DFT results

- Sr2Pt2Pd2P3 in No. 119: r2SCAN DOS within ~0.2 eV of E_F 0.353 states/eV per atom
- HfV2P (100) surface in No. 63, 6.7 Å thick: r2SCAN+SOC DOS within ~0.2 eV of E_F 0.881 states/eV per atom
- Sc2RuZn2 (110) surface in No. 139, 4.5 Å thick: HSE06 (remark: doubtful) DOS within ~0.2 eV of E_F 0.623 states/eV per atom
- Ni2PTe2 in No. 194: r2SCAN+rVV10 DOS within ~0.2 eV of E_F 0.510 states/eV per atom
- Sr2PtIn6 (10-10) surface in No. 164, 11.2 Å thick: PBEsol (remark: doubtful) DOS within ~0.2 eV of E_F 0.439 states/eV per atom
- ZrPd2Cu, film with its surfaces parallel to the (100) planes, ~8 Å thick ({110} of the parent tetragonal lattice), outermost Cu replaced by Ag: r2SCAN DOS within ~0.2 eV of E_F 0.848 states/eV per atom
- NbNiTe5 in No. 63, atomically thin sheet, 2 layers thick: r2SCAN+D3(BJ) (remark: doubtful) DOS within ~0.2 eV of E_F 0.248 states/eV per atom
- ScCrAs2 in No. 166: LDA DOS within ~0.2 eV of E_F 0.228 states/eV per atom, mean carrier speed at the Fermi energy 5.715 10⁵ m/s, DOS spin polarization near E_F -1.90 %, maximum site-projected spin moment 2.668 Bohr magnetons
- PtAg3 (100) surface in No. 139, 8.1 Å thick: HSE06 DOS within ~0.2 eV of E_F 0.236 states/eV per atom
- TaW5Mo (010) surface in No. 42, 11.2 Å thick: r2SCAN DOS within ~0.2 eV of E_F 0.588 states/eV per atom
- RhPt2Sn4 (10-11) surface in No. 166, 7.2 Å thick: mBEEF DOS within ~0.2 eV of E_F 0.459 states/eV per atom
- TiMo3 in No. 65: HSE06 DOS within ~0.2 eV of E_F 0.651 states/eV per atom, mean carrier speed at the Fermi energy 5.594 10⁵ m/s
- ZrRuPdGa (100) surface in No. 119, 8.4 Å thick: r2SCAN DOS within ~0.2 eV of E_F 0.526 states/eV per atom
- Sr2Ni2As2N (010) surface in No. 12, 4.0 Å thick: HSE06 DOS within ~0.2 eV of E_F 0.297 states/eV per atom
- CaYCu2Ga4 (110) surface in No. 38, 8.9 Å thick: PBEsol (remark: doubtful) DOS within ~0.2 eV of E_F 0.409 states/eV per atom
- VGe2 (11-20) surface in No. 180, 4.0 Å thick: r2SCAN DOS within ~0.2 eV of E_F 0.637 states/eV per atom
- Ti3Pd4In2 in P-3m1, (10-10) surface, 11.5 Å film: PBEsol DOS within ~0.2 eV of E_F 0.871 states/eV per atom, DOS spin polarization near E_F 5.97 %, maximum site-projected spin moment 0.674 Bohr magnetons
- Zr2NbBi (110) surface in No. 123, 7.8 Å thick: r2SCAN DOS within ~0.2 eV of E_F 1.067 states/eV per atom
- Sc5As4Se (010) surface in No. 71, 8.1 Å thick: rev-vdW-DF2 DOS within ~0.2 eV of E_F 0.275 states/eV per atom
- PdZrAs2 in P4/nmm, (100) surface, 5.8 Å film: MGGAC (remark: doubtful) DOS within ~0.2 eV of E_F 0.549 states/eV per atom
- ZrAuGa (11-20) surface in No. 187, 8.7 Å thick: HISS DOS within ~0.2 eV of E_F 0.385 states/eV per atom
- ScAgGa (10-10) surface in No. 189, 6.4 Å thick: HSE06 DOS within ~0.2 eV of E_F 0.667 states/eV per atom
- SrPdGa2 (11-20) surface in No. 166, 4.3 Å thick: PBEsol DOS within ~0.2 eV of E_F 0.653 states/eV per atom
- LiC12 in No. 191, atomically thin sheet, 3 layers thick: r2SCAN+D3(BJ) DOS within ~0.2 eV of E_F 0.132 states/eV per atom